First-principles data

amorphous InGaZnO4, O atom (bonded to 1 In, 2 Ga and 1 Zn; 3.10 Å from the defect) at interstitial H (charge -1; as a hydroxyl; nearest metals Zn at 2.2 Å, Ga at 2.4 Å, Ga at 2.6 Å, In at 2.7 Å and Ga at 3.1 Å) by DFT-r2SCAN (remark: such values missed their lab check; a learned potential made the glass; the structure isn't a minimum in HSE06; metals trap two of the electrons, and in HSE06 such forms are almost never as stable as charge +1; includes a lasting rearrangement of the glass) → ¹⁷O C_Q -3.09 MHz, quadrupolar asymmetry 0.52
dried amorphous SiO2, with strained, exposed Si and 1.4 free OH per nm², reaction O-H* + HfCl4 → O-HfCl3* + HCl at a full inhibitor layer of aniline (bound by aniline → C6H6N* + H*; 1.4 per nm²), less one molecule per cell,, 1.45 nm² cell, gas at 10 Pa by transition-state theory on ωB97M-V//r²SCAN+rVV10 (remark: not checked against measurements; one patch of a glass that a learned potential made; the slab has a lower form; with estimated vibrations) → log10(k/s⁻¹) from the adsorbed state at 250 °C -0.1
C interstitial at the asymmetric 22° (10 -9 -1 7)/(5 -11 6 7) grain boundary in hcp Ru, 101 sites prescreened with a machine-learned potential, this one at rank 96 from the most stable, 0.84 solute atoms per square nanometre by DFT-r2SCAN → minimum C–Ru separation 1.86 Å, QTAIM (Bader) atomic charge of the C solute -0.73 e, Voronoi volume of the C solute 9.6 Å3